First-principles data

sapphire (aluminum(III) oxide), Sb_Al center, charge -1, spin 1/2, about C3 symmetry, nucleus: Al with 6 O at 1.88 to 2.00 Å, 3.17 Å from the atom with the most spin by HSE → ²⁷Al nuclear quadrupole coupling constant (NQCC) 2.56 MHz, EFG asymmetry (V_xx − V_yy)/V_zz 0.00, atomic spin population (Voronoi partitioning) 0.026 electrons, p-orbital spin population in the atom's PAW sphere 0.001 electrons, integrated d spin density inside the atomic PAW sphere 0.002 electrons
alpha-quartz silicon(IV) oxide, Al_Si–Cu_i pair, charge -1, spin 1/2, about C2 symmetry, nucleus: Al with 4 O at 1.69 to 1.75 Å, part of the defect, 2.7 Å from the atom with the most spin by DD-PBE0 on HSE06 geometries (remark: this charge is never the stable one) → ²⁷Al nuclear quadrupole coupling constant (NQCC) -7.81 MHz, atomic spin population (Voronoi partitioning) 0.001 electrons
wurtzite aluminium nitride, H_i–H_i pair, charge -1, spin 1/2, about C3v symmetry, nucleus: Al with 4 N at 1.87 to 1.90 Å, 3.67 Å from the atom with the most spin, mean of 3 alike by PBEsol on HSE06 geometries (remark: this charge is never the stable one) → ²⁷Al nuclear quadrupole coupling constant (NQCC) -1.31 MHz, atomic spin population (Voronoi partitioning) 0.003 electrons
monoclinic hafnium(IV) oxide (space group P21/c), Al_Hf–V_O pair, charge +2, spin 1/2, on the O site with 3 Hf at a mean 2.08 Å, about C1 symmetry, nucleus: Al with 5 O at 1.85 to 1.91 Å, part of the defect, 1.86 Å from the atom with the most spin by DD-PBE0 on HSE06 geometries → ²⁷Al nuclear quadrupole coupling constant (NQCC) 5.63 MHz, atomic spin population (Voronoi partitioning) -0.009 electrons